At the hybrid DFT (HSE06) level, RhSCl (P6$_3$mc, hexagonal) (carriers: electrons) shows a minimum vertical separation between the two lowest conduction bands near the CBM (HSE06, up to 5 eV) of 0.13 eV.